compound & system & theory & remark & result \\
\hline
A-La2O3 & oxygen–yttrium defect pair (O_i–Y_La), charge 0, on the O site with 6 La at 2.73 Å, atom: Y with 7 O at 2.21 to 3.06 Å, part of the defect & r2SCAN ΔSCF & such values missed their lab check, which had only other elements & Y 3d BE shift referenced to the yttrium-on-lanthanum defect with charge 0 -0.14 eV; initial-state Y 3d binding-energy shift with respect to the Y_La defect with charge 0 -0.17 eV; final-state relaxation contribution to the Y 3d BE shift (reference: Y on the La sublattice at charge 0) 0.03 eV \\
3C-GaP & tellurium–oxygen defect pair (Te_P–O_P), charge +1, spin 1/2, about C1 symmetry, nucleus: P with 4 Ga at 2.32 to 2.37 Å, 2.37 Å from the atom with the most spin & HSE06 & this charge is never the stable one; the isotropic part lacks core polarization & isotropic component of the phosphorus-31 hyperfine tensor 81.2 MHz; ³¹P anisotropic hyperfine coupling constant b (A∥ = a + 2b) 14.6 MHz \\
amorphous In-Ga oxide (In:Ga = 1:5) & Ga atom (bonded to 4 O; 2.49 Å from the defect) at an O vacancy holding one H (charge -1; as H on metal; the missing O was bonded to 1 In and 2 Ga; nearest metals Ga at 1.7 Å, In at 1.8 Å, Ga at 2.2 Å, Ga at 3.2 Å and Ga at 3.3 Å) & r²SCAN & such values missed their lab check; a learned potential made the glass; metals trap two of the electrons, and in HSE06 such forms are almost never as stable as charge +1 & NQCC C_Q for Ga-71 24.9 MHz; asymmetry η_Q of the quadrupole coupling tensor 0.49 \\
AlN(10-10) with NH2 and H coadsorbed one per site on all first-layer Al and N atoms respectively & band of the antisymmetric N-H stretch of NH2 bonded to Al and Hf (one mode per cell) at the reacting site before the step N-H* + N-Hf(NH2)3* → (N)2Hf(NH2)2* + NH3 (earlier: HfCl4 binds at N-H and loses Cl as HCl, then NH3 replaces the grafted group's Cl with NH2, releasing HCl (three times)), supercell cross-section 0.9 nm² & r2SCAN+rVV10 & - & average length of the bonds undergoing the stretching vibration 1.018 angstrom; longitudinal interatomic force constant (Cartesian IFC) of the bond 39.7 eV/Å² \\
B3 AlAs & migration of the manganese interstitial, path: the lowest for long-range travel, charge +2 & HSE06 & not checked against measurements & lowest eigenvalue of the saddle-point elastic dipole tensor relative to the orientation-averaged ground state (positive for lattice expansion) -0.6 eV; intermediate principal value of the saddle-point elastic dipole tensor relative to the orientation-averaged ground state (positive = expansive) 2.7 eV; max. principal value of the migration dipole tensor, transition state minus orientational average of the ground state (> 0 for expansion) 2.7 eV \\
amorphous indium gallium zinc oxide with an atomic ratio of In:Ga:Zn = 1:1:2 & In atom (bonded to 6 O; 3.91 Å from the defect) at interstitial H (charge -1; as H on metal; nearest metals Zn at 1.6 Å, In at 1.9 Å, Ga at 2.5 Å, Ga at 3.0 Å and Ga at 3.4 Å) & r²SCAN & not checked against measurements; a learned potential made the glass; usually not the lowest form at this charge; includes a lasting rearrangement of the glass; without the cell's charged background, about 0.2 eV higher per unit of positive charge; with the core hole its sign may differ & initial-state In 1s core-level binding energy shift relative to the In average in the defect-free film -0.44 eV; In 1s BE shift (initial state only, same atom, defective minus pristine) -0.12 eV \\
reaction Ru(C6H6)(chd)* → Ru(chd)* + C6H6* on Ru(10-15) precovered with 5.9 O per nm² & 1.69 nm² cell, chd: 1,3-cyclohexadiene & RPBE//rev-vdW-DF2 & the layer rearranges into a higher form than its reference, and a lower one may exist; the search may have missed a lower arrangement of the layer & energy of the activated complex relative to the reactant in the gas phase 0.09 eV \\
non-crystalline Al2O3 layer over a non-crystalline InGa3Zn2O8 underlayer & N on O's site with added H (charge +6; 1.6 Å into the amorphous InGa3Zn2O8 from the interface; nearest its centre are O at 1.2 Å, N at 1.7 Å and H at 1.7 Å) in a stack & PBEsol on HSE06 geometries & atoms' shifts narrowly missed their lab check; one small model of the interface; includes a wider rearrangement of the stack; an unsure alignment & defect-induced O 1s core-level binding energy shift (initial-state approximation, single atom at 4.0 Å from the defect centre, higher-valued of 2 groups there) 0.59 eV; defect-induced Zn 2p core-level binding-energy shift without final-state effects, for an individual atom 4.2 Å from the defect centre 0.75 eV; defect-induced O 1s core-level binding-energy shift without final-state effects, for an individual atom 4.4 Å from the defect centre 0.72 eV; defect-induced O 1s core-level binding-energy shift without final-state effects, for an individual atom 4.5 Å from the defect centre 0.54 eV; defect-induced In 3d core-level binding-energy shift without final-state effects, for an individual atom 4.5 Å from the defect centre 0.76 eV \\
Ge-H bond cleavage of cluster GeH2(GeH3)-H (Ge model) by H2O(aq) helped by NH3 & 1 M etchant, +3 explicit H2O, direct reaction, no adduct formed & ωB97M-V/C-PCM//B3LYP-D4 & this method missed its lab check; ωB97M-V's barriers for Ge and SiGe are far above those from measured etch rates & Δ‡G at 25 °C (greatest increase from the reactants or any preceding local minimum) 159.4 kJ/mol; base-10 logarithm of the per-bond Eyring rate in s⁻¹ at 25 °C and an etchant concentration of 1 mol L⁻¹ -15.1 \\
InGaZnO4 (amorphous, quench rate = 3 K/ps) & O atom (bonded to 1 In, 1 Ga and 1 Zn; 2.47 Å from the defect) at interstitial H (charge -1; as H on metal; nearest metals Zn at 1.6 Å, Ga at 1.7 Å, Zn at 3.0 Å, Ga at 3.2 Å and In at 3.3 Å) & HSE06 on r2SCAN geometries & such values missed their lab check; a learned potential made the glass; usually not the lowest form at this charge & ¹⁷O quadrupole coupling C_Q (eQV_zz/h) 3.22 MHz \\
non-crystalline SiO2 layer over a non-crystalline InGaZnO4 underlayer & O atom (bonded to 2 Ga at 1.81 to 1.85 Å and 2 Zn at 2.18 to 2.27 Å; 3.3 Å from the defect's centre; 3.5 Å into the amorphous InGaZnO4 from the interface) at an O vacancy with added Cl (charge +1; 2.5 Å into the amorphous InGaZnO4 from the interface) in a stack & r2SCAN ΔSCF on HSE06 geometries & atoms' shifts narrowly missed their lab check; one small model of the interface; includes a wider rearrangement of the stack & O 1s core-level shift with respect to the mean binding energy in the interior of a-InGaZnO4 without the defect 0.60 eV \\
Si(100)-(2×1), with one H on each dimer atom & reaction Si-H* + AlMe2Cl → Si-Me* + AlHMeCl (ligand's swap with surface hydrogen), 1.18 nm² cell & r2SCAN+rVV10 & - & Δμ_z per cell at the TS relative to the surface before reaction (z along the outward normal) 0.03 e Å; Hirshfeld charge Q_Hirsh (reacting Si, TS) 0.13 e; Hirshfeld charge Q_Hirsh (reacting H, TS) -0.10 e; Hirshfeld charge Q_Hirsh (reacting Al, TS) 0.38 e; Hirshfeld charge Q_Hirsh (reacting C, TS) -0.21 e; change in outward dipole moment per cell from the pre-reaction to the post-reaction surface (any gaseous product removed) 0.11 e Å \\
thermal ALD of ZrSi2 on Si-terminated ZrSi2(021) (axes c < a < b) from Zr(CH3)2Cp2, then SiH4 & doses: 10 Pa for 2 s then 100 Pa for 10 s, with 5 s purges & a mean-field microkinetic model on rev-vdW-DF2 (worse than guessing on published processes) & this model missed its lab check; the model has no sink for the precursor's carbon, so any that stays limits growth; no growth of ZrSi2, with solid SiC favoured; that may be false, as this functional puts deposition too far uphill & net number of Si atoms deposited per unit area per cycle at 100 °C 0.00 atoms/nm²; net number of Zr atoms deposited per unit area per cycle at 100 °C 0.00 atoms/nm²; net number of Si atoms deposited per unit area per cycle at 200 °C 0.00 atoms/nm²; net number of Zr atoms deposited per unit area per cycle at 200 °C 0.00 atoms/nm²; net number of Si atoms deposited per unit area per cycle at 300 °C 0.00 atoms/nm²; net number of Zr atoms deposited per unit area per cycle at 300 °C 0.00 atoms/nm² \\
fluorinated monoclinic HfO2(-111) surface (18.3 F/nm²) & Si atom (bonded to O and 3 C) of intact adsorbed SiMe3(OMe), surface coverage 0.76 nm⁻² & r2SCAN ΔSCF on r2SCAN+rVV10 geometries & its lab check passed, but had no case like this; the surface is metastable, as it has a lower form; a bond of the surface opens & Si 2p3/2 core-level binding energy (CLBE, from the surface's pre-adsorption vacuum level, aligned to one measured peak) 108.13 eV \\
vacant O site near the interface of orthorhombic-phase HfO2(100) on amorphous SiO2 & interface 1, depth 5.7 Å into a-SiO2, 2 silicon neighbors & HISS & one site in one model; shallow levels aren't counted; includes a wider rearrangement of the stack & stable charge state with the Fermi level at the VBM of orthorhombic HfO2 2 e; thermodynamically stable charge state at E_F = E_CBM of orthorhombic HfO2 -2 e \\
β-Si3N4(0001) with 6.0 OH and 6.0 NH per nm² & C atom (in C16H40N4Ta, which has no bond to the surface; bonded to 2 H, N and C; one of 6 alike) of reacted Ta(NtBu)(NEt2)3 (turned into C16H40N4Ta (with H from the slab, with no bond to the surface)), coverage 0.67 per nm² & r2SCAN ΔSCF on r2SCAN+rVV10 geometries & its lab check passed, but had no case like this; the surface is metastable, as it has a lower form; other products may be lower & C 1s core-level binding energy (CLBE, from the surface's pre-adsorption vacuum level, aligned to one measured peak) 291.64 eV \\